crystal & symmetry & system & functional & result \\
\hline
chalcopyrite AgAlTe2 & - & - & hybrid DFT (HSE06) & total magnetic moment per atom 0.00 Bohr magnetons per atom \\
Ca5DyFeTi5Si6O30 & P1 & - & r2SCAN+U & formation energy -3.31 eV atom⁻¹ \\
Al2AsSe & P4/mmm & (1 1 0) facet & DFT (r2SCAN) & E_surf 0.37 J/m2 \\
Au-In-Bi compound Au2InBi & Pm & - & DFT (r2SCAN) & formation energy -0.11 eV atom⁻¹ \\
Cs3La3HgCd2Se9 & Cmcm & - & r2SCAN+rVV10 & V/N 33.4 Å^3/atom \\
Tm-Mn-Ga-Sn compound TmMn6Ga2Sn4 & P6/mmm & - & DFT (r2SCAN) & elastic shear modulus 55 GPa; E-modulus 130 GPa \\
K2CuP4O12 & Cc & - & DFT (r2SCAN) & calculated E_gap 1.77 eV \\
Ca2Au6Sb & P-3m1 & - & DFT (r2SCAN) & elastic shear modulus 15 GPa; E-modulus 43 GPa \\